DFT results

crystal & space group & case & theory & remark & calculated VBM–CBM gap [eV] & experimental value \\
\hline
monoclinic KSe$_{2}$Ti & C2/c & at the lattice parameters of RbTiSe$_{2}$ & HSE06 hybrid DFT & - & 1.90 & - \\
orthorhombic Sc$_{2}$Te$_{3}$ & Fddd & at 1.5 GPa & HSE06 hybrid DFT & - & 0.50 & - \\
Sc3TiSn2N2 & P3m1 & +1.6% biaxial strain in the (0001) plane & DFT-LDA & - & 0.00 & - \\
monoclinic AlN$_{8}$ScY$_{6}$ & P2/m & - & WC & doubtful: the gap is so narrow that the bands may be crossed or inverted & 0.10 & - \\
beta-OPb & - & under uniaxial strain of +1.6% in the [001] direction, other dimensions fixed & MGGAC & - & 2.64 & unstrained OPb (massicot (β), Pbcm): band gap 2.8 eV (approximate value) \\
Zn2Al2S2Se3 & P-3m1 & - & DD-RSH-CAM & - & 1.63 & - \\
NaCl-type CdSe & - & [110], [001] shear strain component = +5.4% & DFT (PBEsol) & - & 0.00 & unstrained CdSe (phase not stated): band gap 1.67 eV (300 K, direct; zincblende and wurtzite not distinguished) \\
monoclinic CuPtTiW & Pm & - & r2SCAN meta-GGA & - & 0.00 & - \\
orthorhombic FePdPt$_{2}$ & Pmmm & at the lattice parameters of FePt$_{2}$Ni & HISS & - & 0.00 & - \\
Nb4ZnC2As & P-6m2 & +1.5% biaxial strain in the (0001) plane & r2SCAN meta-GGA & - & 0.00 & - \\
orthorhombic I$_{3}$OP & Pmn2$_{1}$ & uniaxial strain ε = +1% along [001] & PBEsol+D3 & doubtful: it relaxed to a cell whose proportions differ from the given one's by over 8% & 1.46 & - \\
TiTaNbMo6 & P312 & +0.75% biaxial strain in the (0001) plane & r2SCAN meta-GGA & - & 0.00 & - \\
stannite-type CdCu$_{2}$SiTe$_{4}$ & - & biaxially strained by -1.2% in the (110) plane & DFT-LDA & - & 0.35 & - \\
monoclinic Co$_{2}$Cu$_{2}$Ru$_{3}$ & C2/m & - & PBEsol+DMFT & - & 0.00 & - \\
Pt5Ga3 & Pbam & - & HSE06 hybrid DFT & - & 0.00 & - \\
orthorhombic AlOZr$_{3}$ & Cmcm & biaxially strained by +1.5% in the (001) plane & HSE12 & - & 0.00 & - \\